Computed values

Crystal & Space group & Case & Method & Remark & Result & observed \\
\hline
AgInSTe(010) & Cc, monoclinic & thickness t = 4.3 Å & LDA & - & electron affinity (EA) 4.01 eV & - \\
B$_{4}$Co$_{4}$La(001) & P4$_{2}$/n, tetragonal & thickness t = 3.8 Å & HSE06 & - & work function 4.16 eV & - \\
Sc5Ir4Pd & P4/mmm & - & PET-OMAD-S (machine-learned potential) & - & lowest optical-branch frequency at the BZ center (negative for an imaginary mode) 48.87 cm-1 & - \\
Mn2MoWPt2Ni2 & Fmmm & - & WC & doubtful & theoretical band-gap energy 0.00 eV & - \\
S$_{7}$SeSn$_{3}$Ti & R3m, rhombohedral & neutral S interstitial, 24-atom cell, chemical potentials of the pure elements & PBEsol & doubtful: the cell, or its vacuum, may be too small for this result & E$_{f}$ 0.61 eV & - \\
Ba$_{2}$Ca$_{3}$Sr$_{2}$ & R-3m, rhombohedral & - & optB88-vdW & - & electronic density of states near the Fermi level (within about 0.4 eV) 1.365 states/eV per atom & - \\
ordered Sr$_{1.5}$Ca$_{0.5}$Zn & P4mm, tetragonal & - & LDA & doubtful: it includes the strain energy of another functional's geometry & formation enthalpy 0.01 eV/atom & - \\
Al$_{3}$Pt$_{2}$Ru$_{2}$Ti & P4mm, tetragonal & - & HSE06 & - & electronic density of states near the Fermi level (within about 0.2 eV) 0.215 states/eV per atom & - \\
Br$_{2}$ClIn$_{2}$K & I4/mmm, tetragonal & neutral Br vacancy, 30-atom cell, chemical potentials of the pure elements & r²SCAN & - & E$_{f}$ 3.02 eV & - \\
Mg$_{6}$S$_{5}$Se(010) & C2/m, monoclinic & thickness t = 16.6 Å & LDA & - & electron affinity (EA) 3.86 eV & - \\
magnesium orthosilicate (Mg$_{2}$SiO$_{4}$) & P-3m1, trigonal & Mo substituting for Si, 1 of 6 replaced & PBEsol+DMFT & - & largest paramagnetic-state d-shell local moment at long times 1.818 μB; highest instantaneous on-site magnetic moment of the d electrons 2.170 μB & - \\
Ni$_{3}$Ti & P6$_{3}$/mmc, hexagonal & - & PBEsol & - & formation enthalpy -0.50 eV/atom & Ni3Ti (DO24, P63/mmc): formation enthalpy -140 kJ/mol \\
La2Ni & C2/m & neutral Ni vacancy, 30-atom cell, La-rich & PBEsol & - & E$_{f}$ 0.26 eV & - \\
zirconium disulfide (ZrS$_{2}$) & R-3m, rhombohedral & two-dimensional crystal, 1 monolayer & rVV10 & - & theoretical band-gap energy 1.21 eV & bulk ZrS2 (C6, P-3m1): band gap 1.68 eV (indirect) \\
BiTeU & P4/nmm, tetragonal & neutral Bi vacancy, 24-atom supercell & PBEsol & - & average displacement of first-nearest-neighbor atoms away from the defect site -0.105 angstrom; max. displacement of host atoms 0.265 angstrom & - \\
Mg2Zn3Ga4 & Fmmm & - & PET-OMAD-S (machine-learned potential) & - & average volume per atom 16.9 Å³ per atom & - \\
Y2NiF8 & C2/m & (110) surface, 11.0 Å film & LDA & - & E$_{vac}$ − E$_{VBM}$ 5.80 eV & - \\
NbO2F & Imma & - & HSE06 & - & average volume per atom 15.0 Å³ per atom & - \\
Ca$_{5}$Ge$_{3}$ & I4/mcm, tetragonal & Si substituting for Ge (8-fold site), 1 of 12 replaced & PBEsol & - & ΔE$_{sub}$ 0.50 eV & - \\
stannite-type SnHgCu2Te4 & - & titanium at the mercury position, 1 in 4 & LDA & doubtful & cell spin magnetic moment 0.455 μB; largest on-site spin moment 0.292 μB & - \\
LaYCu2O4 & P-3m1 & (11-20) surface, 5.5 Å film & PBEsol & - & electron affinity (EA) 1.79 eV & - \\
MgNY$_{3}$(10-10) & R-3c, rhombohedral & thickness t = 7.9 Å & r²SCAN & - & specific surface energy 1.27 J m⁻² & - \\
C$_{6}$Ge$_{2}$Si$_{5}$Sn$_{3}$ & P1, triclinic & N substituting for C (site 4 of 6), 1 of 12 replaced & PBEsol & - & electronic density of states near the Fermi level (within about 0.4 eV) 0.172 states/eV per atom & - \\
CaHfO$_{8}$V$_{2}$ & I-4m2, tetragonal & neutral O vacancy (site 1 of 2), 36-atom supercell & HSE06 & doubtful: a hybrid seldom loses a moment, so this one has probably kept a false state from its start & theoretical widest gap in the density of states around E$_{F}$ 2.075 eV; theoretical highest occupied to lowest unoccupied eigenvalue gap 1.805 eV; cell spin magnetic moment 0.000 μB; largest on-site spin moment 0.065 μB & - \\
AlFrGe & P4/nmm, tetragonal & As substituting for Ge, 1 of 8 replaced & HSE06 & doubtful: it includes the strain energy of another functional's geometry & ΔE$_{sub}$ -1.01 eV & - \\
O$_{6}$Ta$_{2}$V & P-31m, trigonal & - & r²SCAN & - & unit cell dimension a 5.215 angstrom; unit-cell parameter c 4.467 angstrom & - \\
BeS$_{4}$Zn$_{3}$ & I-42m, tetragonal & - & r2SCAN+rVV10 & - & orientationally averaged effective hole mass (harmonic average) 0.444 m₀ & - \\
orthorhombic copper zinc germanium sulfide & - & Si substituting for S (site 1 of 3), 1 of 16 replaced & r²SCAN & - & ΔE$_{sub}$ 2.68 eV & - \\
La$_{5}$PtZn$_{4}$ & P4/mmm, tetragonal & - & vdW-DF2 & - & electronic density of states near the Fermi level (within about 0.2 eV) 1.024 states/eV per atom & - \\
Ba$_{2}$FeLaO$_{6}$ & Fm-3m, cubic & - & PBEsol & not the ground state & average volume per atom 14.4 Å³ per atom & - \\
FrRuF$_6$ (11$\bar{2}$0) & R$\bar{3}$m & 8.1 Å film & HSE06 & - & E$_{vac}$ − E$_{VBM}$ 9.55 eV & - \\
BrKO$_{3}$(11-20) & R3m, rhombohedral & thickness t = 8.9 Å & r²SCAN & - & average nearest-neighbor distance 1.895 angstrom; slab thickness between the outermost nuclei 7.934 angstrom; shortest interatomic distance 1.665 angstrom & - \\